Computed values

Compound  Case  Method  Remark  Result
interstitial molecular N₂ in amorphous gallium zinc oxide (Ga:Zn = 1:1)  at a site beside a void where it rests at charge 0 as an N2 molecule, with N bonded to no metal, and N bonded to Zn at 2.29 Å, Fermi level at the conduction band minimum, against N2 gas  r²SCAN  a learned potential made the glass; not checked against measurements; without dispersion; one site in one model  defect formation energy, q = 0 1.35 eV
Cl on O's site in amorphous In-Ga-Zn oxide (In:Ga:Zn = 3:1:1)  at an O site originally bonded to Zn at 2.07 Å, In at 2.12 Å, In at 2.16 Å, In at 2.22 Å, Fermi level at the conduction band minimum, against ½Cl2 and ½O2  HISS  a learned potential made the glass; not checked against measurements; one site in one model  defect formation energy, q = +1 2.62 eV
SiClF adsorbed on Si-terminated C54-TiSi2(111)  -  r²SCAN+rVV10//rev-vdW-DF2  the same calculation in rev-vdW-DF2 missed its lab check  energy of formation from HF(g), SiH₄(g), HCl(g) and H₂(g) -2.49 eV
cyclo[C(CH₂CH₃)CH₂CH₂CHCH] adsorbate on CsCl-type RuSi(110), Ru/Si-terminated  -  optB88-vdW//rev-vdW-DF2  the same calculation in rev-vdW-DF2 missed its lab check  E_form using CH₄ gas and H₂ gas as references 5.49 eV
CHNC* on the Ni-terminated δ-Ni₂Si(100) surface (axes b < a < c)  -  r²SCAN+rVV10//rev-vdW-DF2  the same calculation in rev-vdW-DF2 missed its lab check  ΔE_form with CH₄, NH₃ and H₂ gases as the energy reference 4.49 eV
O-site N in amorphous In-Zn mixed oxide ([In]:[Zn] = 1:3)  at an O site originally bonded to Zn at 1.93 Å, Zn at 1.96 Å, In at 2.17 Å, Zn at 2.19 Å, Fermi level at the conduction band minimum, against ½N2 and ½O2  HSE06  a learned potential made the glass; not checked against measurements, and a related check on crystals missed; a single hole may be bound too weakly; one site in one model  defect formation energy, q = 0 4.49 eV
Ta(N(CH3)2)4(NH) adsorbed on N-terminated ε-TaN(10-11)  -  r²SCAN+rVV10//rev-vdW-DF2  the same calculation in rev-vdW-DF2 missed its lab check; some starts fell apart, so it may be short-lived  E_f (vs. Ta(s), CH₄(g), NH₃(g), H₂(g)) 2.46 eV
adsorbed CH₃C(C)CH₂ on Al-terminated Al₃Ta(110)  -  rev-vdW-DF2  this method missed its lab check  E_form using CH₄ gas and H₂ gas as references 4.06 eV
adsorbed AlH on the Al-terminated γ-TiAl(110) surface  -  r²SCAN+rVV10//rev-vdW-DF2  the same calculation in rev-vdW-DF2 missed its lab check; the slab's lower magnetic state isn't used  formation energy using bulk aluminum and the gas-phase H₂ molecule as references -0.54 eV
atomic O adsorbed on Ir(111) precovered with 1.2 (EtCp) per nm²  1.61 nm² cell  RPBE//rev-vdW-DF2  the same calculation in rev-vdW-DF2 missed its lab check on clean surfaces  E_form using H₂O gas and H₂ gas as references 0.90 eV
interstitial molecular N₂ in amorphous indium zinc oxide (In:Zn = 1:1)  at a site beside a void where it rests at charge 0 as an N2 molecule, with N bonded to Zn at 2.22 Å, and N bonded to no metal, Fermi level at the conduction band minimum, against N2 gas  HSE06 (relaxed in HSE06)  a learned potential made the glass; not checked against measurements; without dispersion; one site in one model  defect formation energy, q = 0 1.75 eV
Ru(101̄5) with adsorbed cyclo-C(CHCH)CHCHCHCHCH  -  optB88-vdW//rev-vdW-DF2  the same calculation in rev-vdW-DF2 missed its lab check  E_form using CH₄ gas and H₂ gas as references 5.72 eV
O-site N in amorphous In-Ga mixed oxide ([In]:[Ga] = 1:2)  at an O site originally bonded to Ga at 1.93 Å, Ga at 1.95 Å, Ga at 1.97 Å, In at 2.15 Å, Fermi level at the conduction band minimum, against ½N2 and ½O2  DD-PBE0  a learned potential made the glass; not checked against measurements, and a related check on crystals missed; one site in one model; may include the glass's own relaxation  defect formation energy, q = -1 3.60 eV
SiH adsorbed on Mo(110)  -  RPBE//rev-vdW-DF2  the same calculation in rev-vdW-DF2 missed its lab check  E_form using SiH₄ gas and H₂ gas as references -1.20 eV
CH₃C(CH)CH₂* on Al/Ir-terminated IrAl(110)  -  rev-vdW-DF2  this method missed its lab check  E_form using CH₄ gas and H₂ gas as references 3.18 eV
Al(C2H5)Cp adsorbed on Al/Ni-terminated NiAl(110)  -  RPBE//rev-vdW-DF2  the same calculation in rev-vdW-DF2 missed its lab check  formation energy (reference species: Al(s), CH₄(g), H₂(g)) 7.92 eV